Computed values

We ran HSEsol on cubic Ag7 Cl48 Cs16 In8 Rh1 (#225) (remark: the magnetic order is undecided) and found that its largest local moment is 1.58 μ_B and its μ<sub>0M</sub> is 0.01 T.
We ran r2SCANh on ZnBe<sub>2</sub>Te<sub>3</sub> (Cc) and found that its calculated band gap is 2.88 eV.
We ran r2SCAN+rVV10 on CdBeS2 (P212121) and found that its mean atomic volume is 19.5 Å³ per atom.
We ran optB86b-vdW on Tl<sub>2</sub>SrTe<sub>2</sub> (P-3m1) and found that its calculated band gap is 0.88 eV.
When Fe<sub>9</sub>Al<sub>2</sub>B<sub>9</sub> (Cmcm) is calculated with r2SCAN, the formation energy is -0.26 eV/atom.
We ran the study of a defect in HSE06 (with r2SCAN+rVV10's lattice and size correction) on H in an interstitial position in MoSeCl (P-1) and found that its HSE06 donor ionization energy is 0.97 eV, its HSE06 acceptor ionisation energy of the defect, measured from the top of the valence band is 0.77 eV, its deepest defect level from the nearest band edge (HSE06) is 0.76 eV and its formation energy of interstitial H⁺ at the valence band maximum (HSE06, relative to H<sub>2</sub> gas) is 1.64 eV.
We ran r2SCAN on a (100)-oriented surface of BaSrCaH<sub>4</sub>F<sub>2</sub> (I4mm) and found that its surface formation energy is 0.50 J/m2.
We ran r2SCAN+U on a neutral Ti vacancy in Na2Ti3Cl8 (R-3m) (Ti-rich) and found that its formation energy is 2.17 eV.
We ran r2SCAN+rVV10 on LiAl<sub>2</sub>Te<sub>4</sub> (P-3m1) and found that its ρ<sub>calc</sub> is 4.57 g cm⁻³, its energy relative to the most stable decomposition products is 108 meV atom⁻¹, its cohesive energy per atom is 3.29 eV/atom and its total density of states (TDOS) at E<sub>F</sub> is 0.41 per eV per atom.
When Sc<sub>2</sub>Ru<sub>2</sub>In (P4/mbm) is calculated with r2SCAN, the bulk modulus K is 126 GPa.
When a (11-20)-oriented surface of ScAl<sub>3</sub>C<sub>3</sub> (P6<sub>3</sub>/mmc) is calculated with r2SCAN+rVV10, the surface formation energy is 2.69 J/m2.
When Sc<sub>3</sub>Ru<sub>5</sub>Si (R-3m) is calculated with r2SCAN (remark: the magnetic order is undecided), the largest local moment is 0.71 μ_B, the μ<sub>0M</sub> is 0.14 T, the modulus of the electron spin polarization P(E<sub>F</sub>) is 2 % and the energetic preference for ferromagnetism over the lowest-lying alternative ordering is -1 meV per magnetic atom.
When Tl<sub>2</sub>TiNb<sub>12</sub>O<sub>33</sub> (Cmmm) is calculated with r2SCAN, the ρ<sub>calc</sub> is 4.86 g cm⁻³, the energy relative to the most stable decomposition products is 20 meV atom⁻¹ and the cohesive energy per atom is 6.54 eV/atom.
When NaCu<sub>3</sub>Zr<sub>2</sub>O<sub>6</sub> (P6<sub>3</sub>/mcm) is calculated with the study of doping limits (r2SCAN, against HSE06's band edges), the Fermi-level limit for hole doping, measured upward from the top of the valence band is 0.29 eV and the n-type doping limit below the conduction band minimum is 1.79 eV.
When K<sub>15</sub>In<sub>7</sub>Ir<sub>8</sub>O<sub>30</sub> (C2/m) is calculated with r2SCAN, the mean atomic volume is 13.6 Å³ per atom.
We ran r2SCAN on Li<sub>2</sub>Y<sub>14</sub>SnSi<sub>15</sub> (Pmm2) and found that its weighted surface energy of the Wulff shape is 0.61 J/m2, its fraction of the Wulff shape covered by the predominant {hkl} family is 63 %, its equilibrium morphology flatness is 3.13, its elongation of the equilibrium morphology is 1.24, its degree of sphericity of the equilibrium crystal habit is 0.69 and its formation energy E<sub>f</sub> of 5 nm NPs is -0.662 eV/atom.
When PO<sub>2</sub> (Pnma) is calculated with HSE06+D3, the mean atomic volume is 12.0 Å³ per atom.
We ran RPBE on a (100)-oriented surface of pyrite-type RhSe<sub>2</sub> (slab: large) and found that its RPBE ΔE<sub>ads</sub>(*O) is 2.05 eV, its *OOH adsorption energy ΔE from RPBE is 3.93 eV and its ΔE_O* − ΔE_OOH* from RPBE is -1.87 eV.
We ran r2SCAN+rVV10 on the (110) surface of Li4Ba2SrBi4 (Immm) and found that its surface formation energy is 0.65 J/m2.
When Cl vacancy in RbKAgSeCl (Cmc21) is calculated with the study of a defect in DD-RSH-CAM (with r2SCAN+rVV10's lattice and size correction), the donor level below the CBM (DD-RSH-CAM) is 0.30 eV and the depth of the deepest anion vacancy level from the nearest band edge (DD-RSH-CAM) is 0.30 eV.
When Sr<sub>2</sub>SnGeS<sub>4</sub> (Cm) is calculated with r2SCAN, the mean atomic volume is 26.9 Å³ per atom.
When Ga<sub>2</sub>Se<sub>5</sub> (C2/m) is calculated with rev-vdW-DF2, the ρ<sub>calc</sub> is 5.08 g cm⁻³ and the energy relative to the most stable decomposition products is 20 meV atom⁻¹.
When the (101) surface of Y2O2(SO4) (C2/c) is calculated with r2SCAN+rVV10, the surface formation energy is 0.99 J/m2.
We ran HSE06 on Pb<sub>2</sub>GaTaO<sub>6</sub> (R3) and found that its calculated band gap is 4.01 eV.